Within HSE06@PBE, KSbSe2 [P2/c] is found to have a calculated Eg (direct) of 1.893 eV. Within PBE, vanadium replacing Sn in Ba2ZrSnO6 [P4/mmm] (1 of 4 replaced) is found to have a net μ_spin per cell of 1 Bohr magnetons and a largest on-site spin moment of 0.936 Bohr magnetons. MnVO4 [Cmmm] was studied in SevenNet-l3i5 (machine-learned potential) (remark: without LO-TO splitting), where its maximum zone-center phonon frequency (no LO-TO splitting) equals 667 1/cm. Mg4ZnCdO6 [Pm] was studied in PBEsol (remark: doubtful), where its hole eff. mass (directional harmonic avg.) equals 1.607 m₀. A neutral interstitial Li atom in Al3PAs2 [P3m1] (relative to the pure elements, supercell of 24 atoms) was studied in PET-OMat-S+D3(BJ) (machine-learned potential), where its ΔEf equals -0.27 eV. GaAl2P3 [P3m1] was studied in HSE06@PBE, where its calculated bandgap energy equals 2.26 eV. Within PBE, the neutral Ga self-interstitial in rhombohedral gallium fluoride (cell size N_atoms = 32) is found to have a maximum host-atom displacement Δr_max of 0.265 Å. Within PBE, Ge replacing P (site 5 of 5) in LiP5 [Pna21] (1 of 20 replaced) is found to have a net μ_spin per cell of 1 Bohr magnetons and a largest on-site spin moment of 0.142 Bohr magnetons.